DD-PBE0 on HSE06 geometries predicts that the Al-Zn pair (Al_Si–Zn_Si) in Si (charge 0, spin 1/2, about Cs symmetry, nucleus: Si with 3 Si at 2.34 to 2.37 Å and 1 Al at 2.41 Å, 4.52 Å from the atom with the most spin, mean of 2 alike) (remark: the cell is far too small for this state) has a net spin on the atom (in its Voronoi cell) of 0.021 electrons.